HSE06 gives Sn₄Hg₂S₃Te₃ (#6) (under 3 GPa) a first-shell Hg bond distance (max.) of 2.477 Å and a volume change of -6.364 %. r2SCAN predicts that Cd4HgTe2Se3 (Cm) (+3% biaxial strain in the (100) plane) has a first-shell Hg bond distance (max.) of 2.749 Å and an out-of-plane strain ε⊥ for the (100) orientation of -2.698 %. HSE06 gives Sr₂HgAsSb (#36) (under biaxial strain of +0.5% in the (001) plane) a first-shell Hg bond distance (max.) of 3.016 Å and an out-of-plane strain ε⊥ for the (001) orientation of -0.400 %. r2SCAN gives MgCdHg₂Se₄ (#2) (under biaxial strain of +1.2% in the (010) plane) a first-shell Hg bond distance (max.) of 2.499 Å and an out-of-plane strain ε⊥ for the (010) orientation of -0.896 %. HSE06+D3 gives montroydite (mercuric oxide) (#62) a first-shell Hg bond distance (max.) of 2.032 Å. HSE06 predicts that Cd₄ZnHgSe₅Te (#8) (+3% [001] uniaxial strain) has a first-shell Hg bond distance (max.) of 2.791 Å and an average transverse strain of -1.068 %. r2SCAN gives Hg3ZnSe4 (Amm2) (+1% biaxial strain in the (100) plane) a first-shell Hg bond distance (max.) of 2.701 Å and an out-of-plane strain ε⊥ for the (100) orientation of -0.978 %. HSE06 predicts that Cu₄Hg₂SiGeS₄Se₄ (#1) (under biaxial strain of -0.8% in the (010) plane) has a first-shell Hg bond distance (max.) of 2.658 Å and an out-of-plane strain ε⊥ for the (010) orientation of 0.558 %. r2SCAN+D3(BJ) predicts that Hg₃Bi₂S₂Cl₈ (#12) (under biaxial strain of +0.8% in the (100) plane) has a first-shell Hg bond distance (max.) of 2.417 Å and an out-of-plane strain ε⊥ for the (100) orientation of -0.664 %. HSE06 gives CdHgS2 (Pna21) (-0.75% biaxial strain in the (001) plane) a first-shell Hg bond distance (max.) of 2.562 Å and an out-of-plane strain ε⊥ for the (001) orientation of 0.660 %. HSE06+D3 gives HgGaCl₄ (#2) (-1.2% [100] uniaxial strain) a first-shell Hg bond distance (max.) of 2.574 Å and an average transverse strain of 0.270 %. PBEsol predicts that Cs2HgSe2 (C2/m) (+2.4% biaxial strain in the (001) plane) has a first-shell Hg bond distance (max.) of 2.437 Å and an out-of-plane strain ε⊥ for the (001) orientation of -1.605 %.